With DFT (PBE), we obtain for ordered In$_{0.75}$Ga$_{0.125}$Al$_{0.125}$N (Pm) (at 9 GPa) (remark: doubtful: the gap is so narrow that the bands may be inverted) a hole conductivity effective mass (directional harmonic mean) of 0.108 m_e.

Calculations on TiSiC2 (P3m1) with DFT (PBEsol) yield a hole conductivity effective mass (directional harmonic mean) of 1.439 m_e, a VRH shear modulus G of 75.45 GPa, a VRH-averaged elastic modulus E of 199.9 GPa, an elastic stiffness coefficient c$_{11}$ of 340.1 GPa and an elastic stiffness coefficient c$_{12}$ of 120.7 GPa.